Computed values

Q: What does optPBE-vdW give for monoclinic Pb2 Se4 Sn1 Zn1 in P2/m?
A: The density of states within about 0.2 eV of the Fermi energy is 0.069 states/eV per atom.

Task: estimate the DFT (PBEsol) result for cubic Mg6 O8 Si1 in Fm-3m.
Answer: ΔEf -2.80 eV/atom

Q: What does DFT (PBEsol) give for tetragonal Ag2 Pt2 Zn1 in I4/mmm?
A: The bulk modulus is 174 GPa.

Q: What does WC give for tetragonal Mo1 Nb3 Ru2 in P4/mmm?
A: The volume per atom is 15.9 Å3/atom.